Computed values

r2SCAN meta-GGA predicts that NaEuCu2F8 (space group I422) has a highest phonon frequency of 562 cm-1, a highest longitudinal phonon frequency at gamma of 562 cm-1, a mean phonon frequency of 255 cm-1, a Debye temperature of the mean phonon frequency of 488 K, a widest phonon gap of 44 cm-1 and a zero point energy of 47.4 meV/atom.
r2SCAN+rVV10 gives AuAlSe2 (space group Ibam) a rms displacement at 298 K (Au, a) of 0.117 Å, a rms displacement at 298 K (Au, b) of 0.157 Å, a rms displacement at 298 K (Au, c) of 0.131 Å, a rms displacement at 298 K (Al, a) of 0.116 Å, a rms displacement at 298 K (Al, b) of 0.135 Å and a rms displacement at 298 K (Al, c) of 0.094 Å.
r2SCAN meta-GGA gives La6Ti2O5S8 (space group P21/m) (remark: has imaginary modes; without LO-TO splitting) a highest zone-center phonon of 719 cm⁻¹.
HSE06 + spin-orbit coupling gives holes in Ba2Zn7F18 (space group P-1) (remark: The holes are so heavy that they may hop rather than move in bands, which the calculation assumes) a Seebeck coefficient at 600 K (doping 1e+18 per cm³) of 810 μV/K, a Seebeck coefficient at 600 K (doping 1e+19 per cm³) of 612 μV/K, a Seebeck coefficient at 600 K (doping 1e+20 per cm³) of 413 μV/K and a Seebeck coefficient at 600 K (doping 1e+21 per cm³) of 215 μV/K.
r2SCAN meta-GGA gives Eu2H3Br (space group P-3m1) a rms displacement at 298 K (Eu, c) of 0.097 Å, a rms displacement at 298 K (Eu, perpendicular to c) of 0.100 Å, a rms displacement at 298 K (H, c) of 0.177 Å, a rms displacement at 298 K (H, perpendicular to c) of 0.165 Å, a rms displacement at 298 K (Br, c) of 0.102 Å and a rms displacement at 298 K (Br, perpendicular to c) of 0.118 Å.
r2SCAN meta-GGA gives ordered Cd0.8Zn0.2S (space group R3m) (at T = 300 K) a frequency below which heat is carried in 100 nm grains (50%) of 48 cm-1 and a frequency below which heat is carried in 100 nm grains (90%) of 107 cm-1.
r2SCAN+rVV10 predicts that NpCl3 (space group P6_3/m) has an energy above hull of 0.0 meV/atom, a cohesive energy of 4.75 eV/atom, a density of 5.65 g/cm³ and a formation energy with spin-orbit coupling of -2.469 eV/atom. When it is measured, the density is 5.58 g/cm³ and the formation enthalpy is -904 kJ/mol (hexagonal, 298 K).
r2SCAN + spin-orbit coupling predicts that valence-band holes in BaPdTe (space group I4_1md) (remark: The undoped crystal's own electrons and holes change the coefficient by 10 μV/K or more up to 10¹⁸ per cm³ at 600 K and up to 10¹⁹ at 900 K, and the second set's often at heavier doping and lower temperature too. Those values hang on the gap, and on giving electrons and holes the same relaxation time. r2SCAN usually makes a gap too narrow. HSE06 gives these bands a gap of 1.08 eV) has a Seebeck coefficient at 900 K (doping 1e+18 per cm³) of 189 μV/K, a Seebeck coefficient at 900 K (doping 1e+19 per cm³) of 364 μV/K, a Seebeck coefficient at 900 K (doping 1e+20 per cm³) of 306 μV/K and a Seebeck coefficient at 900 K (doping 1e+21 per cm³) of 128 μV/K.